vdW-DF-cx predicts that a silicon substitutional on germanium (site 1 of 3) in Sr2Ir3CuGe4 [C222] (1 out of 12) (remark: doubtful: it includes the strain energy of another functional's geometry) has a substitution energy E_sub of -0.61 eV.

HSE06 gives a lutetium substitutional on yttrium (next to 6 S) in Y6Se2S3 [C2/m] (1 out of 18) a substitution energy E_sub of 0.44 eV.

r²SCAN gives a lead substitutional on sodium in NaBeAs [P63/mmc] (1 out of 8) a substitution energy E_sub of 2.21 eV.

r²SCAN gives Sr substituting for Ca (site 1 of 2) in Ca2RuAgO6 [R3] (1 in 14) a substitution energy E_sub of 0.20 eV.

PBEsol predicts that Sc substituting for Zr in CaY2ZrP4 [P2/m] (1 in 4) has a substitution energy E_sub of 0.30 eV.

r²SCAN predicts that a rhenium substitutional on silicon in Mn5Si3-type Y5Si3 (1 out of 12) has a substitution energy E_sub of 2.93 eV.

r²SCAN predicts that Si substituting for Ga in Ni3Ga2Al [P-3m1] (1 in 12) has a substitution energy E_sub of -0.20 eV.

LDA gives Li substituting for C in rhombohedral graphite (C) [R-3m] (1 in 64) (remark: doubtful: it includes the strain energy of another functional's geometry) a substitution energy E_sub of 6.99 eV.

PBEsol gives a lead substitutional on tin (next to 2 Ge and 2 Si) in SnGe4Si [P1] (1 out of 4) a substitution energy E_sub of 0.68 eV.

PBEsol gives an indium substitutional on mercury in ordered Hg0.5Zn0.5Se [I-42d] (1 out of 10) a substitution energy E_sub of -0.09 eV.

LDA gives Sn substituting for Al in L12 TiAl3 [Pm-3m] (1 in 24) (remark: doubtful: it includes the strain energy of another functional's geometry) a substitution energy E_sub of 1.13 eV.

PET-OMat-S+D3(BJ) (machine-learned potential) gives a niobium substitutional on germanium in chalcopyrite MgGeP2 (1 out of 8) a substitution energy E_sub of 0.60 eV.

MACE-MPA-0 (machine-learned potential) predicts that a cadmium substitutional on indium in La6In2C [Fm-3m] (1 out of 8) has a substitution energy E_sub of 0.71 eV.

LDA predicts that a lead substitutional on germanium in ordered Sn0.5Ge0.125Si0.375 [Amm2] (1 out of 4) (remark: doubtful: it includes the strain energy of another functional's geometry) has a substitution energy E_sub of 0.81 eV.

r²SCAN predicts that a platinum substitutional on copper in CuSiO3 [Pmma] (1 out of 6) (remark: not the ground state; doubtful: it includes the strain energy of another functional's geometry) has a substitution energy E_sub of 1.57 eV.

PBEsol predicts that Ga substituting for Sn in UAu2Sn [R-3m] (1 in 8) has a substitution energy E_sub of 0.21 eV.